Within r²SCAN with semicore states, a Zn atom (bonded to 4 O at 1.94 to 2.05 Å) (the lower in coupling of 2 such) in non-crystalline In-Zn oxide of metal composition In:Zn = 1:3 (sample 5, generated by quenching, no defect introduced) (remark: such values missed their lab check; a learned potential made the glass) is found to have a C_Q (e²qQ/h) of ⁶⁷Zn of 14.3 MHz.
A Zn atom (bonded to 4 O; 3.87 Å from the defect) (the lower in coupling of 2 such) at interstitial H (charge +1; as a hydroxyl; nearest metals Zn at 2.4 Å, Zn at 2.4 Å, Zn at 2.6 Å, Zn at 2.6 Å and In at 2.7 Å) in non-crystalline In-Zn oxide of metal composition In:Zn = 1:5 was studied in LAK on r²SCAN geometries (remark: such values missed their lab check; a learned potential made the glass; the sign means little, as η is near 1), where its C_Q (e²qQ/h) of ⁶⁷Zn equals 23.2 MHz.
Within DFT (r2SCAN), a Zn atom (bonded to 4 O; 3.50 Å from the defect) at interstitial H (charge -1; as H on metal; nearest metals Zn at 1.7 Å, Zn at 1.7 Å, Zn at 2.6 Å, Ga at 2.7 Å and Zn at 2.7 Å) in non-crystalline Ga-Zn oxide of metal composition Ga:Zn = 1:2 (remark: such values missed their lab check; a learned potential made the glass; usually not the lowest form at this charge) is found to have a C_Q (e²qQ/h) of ⁶⁷Zn of -36.9 MHz and an asymmetry η$_Q$ of the quadrupole coupling tensor of 0.71.
A Zn atom (bonded to 4 O; 3.72 Å from the defect) at an O vacancy holding two H (charge 0; as two H on metals; the missing O was bonded to 2 Ga and 1 Zn; nearest metals Ga at 1.8 Å, Ga at 2.1 Å, Zn at 2.1 Å, Ga at 3.5 Å and Zn at 3.7 Å) in non-crystalline Ga-Zn oxide of metal composition Ga:Zn = 1:1 was studied in DFT (r2SCAN) (remark: such values missed their lab check; a learned potential made the glass), where its C_Q (e²qQ/h) of ⁶⁷Zn equals 25.9 MHz and its asymmetry η$_Q$ of the quadrupole coupling tensor equals 0.59.
A Zn atom (neighbours O at 1.86, 1.98, 2.05 and 2.12 Å; nearest metal Ga at 2.50 Å; 2.67 Å from the defect) at an O vacancy (charge +2; the missing O was bonded to 1 Ga and 2 Zn; nearest metals Zn at 2.0 Å, Zn at 2.7 Å, Ga at 2.7 Å, Zn at 2.8 Å and Zn at 3.0 Å) in non-crystalline Ga-Zn oxide of metal composition Ga:Zn = 1:5 was studied in LAK on r²SCAN geometries (remark: such values missed their lab check; a learned potential made the glass; includes a lasting rearrangement of the glass), where its C_Q (e²qQ/h) of ⁶⁷Zn equals -32.1 MHz and its asymmetry η$_Q$ of the quadrupole coupling tensor equals 0.39.